{"compound": "orthorhombic AlAu3V12", "space_group": "No. 47", "method": "r2SCAN meta-GGA", "N(EF) [per eV per atom]": 1.00}
{"compound": "RhPdBi2", "space_group": "P-3m1", "method": "r2SCAN meta-GGA", "N(EF) [per eV per atom]": 0.57}
{"compound": "tetragonal CrWSi2", "space_group": "No. 99", "method": "r2SCAN meta-GGA", "N(EF) [per eV per atom]": 0.28}
{"compound": "Y3NiPd2", "space_group": "P4/mmm", "method": "r2SCAN meta-GGA", "N(EF) [per eV per atom]": 0.61}